Calculated properties

harmonic transition-state theory on r2SCAN+rVV10//rev-vdW-DF2 run on CH₃CH(CH₃)OH* → CH₃CH(CH₂)OH* + H* on Rh(111) already carrying 3.0 × 10¹⁴ PF₃/cm², 1.01 nm² surface supercell (remark: the same calculation in rev-vdW-DF2 missed its lab check on clean surfaces' barriers; any barrier to entering the layer is left out; the slab's lower magnetic state isn't used; may be too fast, as any rise to the separated fragments isn't counted) finished: log10 γ (reaction probability per gas-phase collision with the surface, no blocking by the layer, 300 °C) = -0.4
harmonic transition-state theory on rev-vdW-DF2 run on splitting of chemisorbed HCl into chlorine and hydrogen adatoms on Mo(110) pre-covered by chlorine at 5.3 atoms/nm², 1.12 nm² surface supercell (remark: this method missed its lab check on clean surfaces' barriers; any barrier to entering the layer is left out; the saddle is mainly another motion than the bond's breaking) finished: log10 γ (reaction probability per gas-phase collision with the surface, no blocking by the layer, 300 °C) = -1.1
harmonic transition-state theory on rev-vdW-DF2 run on the reaction RuO4* → RuO3* + O* on Ru(0001) precovered with 7.9 H per nm², 1.02 nm² cell (remark: this method missed its lab check on clean surfaces' barriers; no saddle, as the path falls straight to the products; may be too fast, as any rise to the separated fragments isn't counted) finished: log10 γ (reaction probability per gas-phase collision with the surface, no blocking by the layer, 300 °C) = 0.0